Compound, Symmetry, Functional, Remark, Result
P63mc BeO(10-10) on Fm-3m PbSe(100), -, r2SCAN+rVV10 with HSE06 band edges, -, VBO (film relative to the substrate) -3.76 eV; CBO (film relative to the substrate) 5.52 eV
SrAs2O6, "P-31m, trigonal", r2SCAN+rVV10, -, volume per atom 12.3 Å³ per atom
Fm-3m Ag(111) on Pbca HfO2(011), -, r2SCAN+rVV10, this method failed a lab check: work of separation, W_sep 0.952 J/m²
I4/mmm Cs2HgO2 (001) deposited on F-43m GaSb (100), -, r2SCAN+rVV10 with HSE06 band edges, -, VBO (film relative to the substrate) -3.13 eV; CBO (film relative to the substrate) -0.337 eV
junction between In0.6875Ga0.3125As0.4375P0.5625 and In0.4375Al0.1875Ga0.375As0.375P0.625 (substrate: InP(001)), -, HSE06 + SOC, -, CBO (second layer relative to the first layer) 0.320 eV; VBO (first layer relative to the second layer) 0.0365 eV; calculated bandgap of the first layer 0.994 eV; calculated bandgap of the second layer 1.35 eV
P6/mmm TaB2 (10-11) on a F-43m CdSe (110) substrate, -, r2SCAN+rVV10, -, shortest interatomic distance across the interface 2.11 Å; interface dipole (ID) 0.0493 eV
Pm-3m NdCd(110) on P-3m1 CaCd2As2(0001), -, r2SCAN+rVV10 with HSE06 band edges, this method failed a lab check: a barrier's change between two metals on one substrate; 4f levels left out, Φ_Bn 0.609 eV; Φ_Bp 0.297 eV
R32 Ni3Se2(10-11) on Fd-3m C(111), -, r2SCAN+rVV10, -, shortest interatomic distance across the interface 1.94 Å